First-principles data

DFT-r2SCAN gives Rh<sub>2</sub>Zn<sub>2</sub>Ga (P4/mbm) an ε′(633 nm) of 3.7 and an imaginary part of the dielectric constant at a wavelength of 633 nm of 15.
DFT-r2SCAN gives Sr<sub>2</sub>Ag<sub>4</sub>Ga<sub>3</sub>Sn (P-4m2) an interband ε<sub>2</sub> at 0.5 eV of 80, an interband ε<sub>2</sub> at 0.75 eV of 53, an interband ε<sub>2</sub> at 1 eV of 32, an interband ε<sub>2</sub> at 1.25 eV of 31, an interband ε<sub>2</sub> at 1.5 eV of 23 and an interband ε<sub>2</sub> at 2 eV of 12.
DFT-r2SCAN gives MgZrMo<sub>3</sub>O<sub>12</sub> (Pna2<sub>1</sub>) a shortest Mo–O bond length of 1.73 Å, a shortest Mg–O bond length of 2.05 Å and a shortest Zr–O bond length of 2.05 Å.
DFT-r2SCAN gives LaMg<sub>14</sub>Al (Amm2) an ε′(633 nm) of -27 and an imaginary part of the dielectric constant at a wavelength of 633 nm of 17.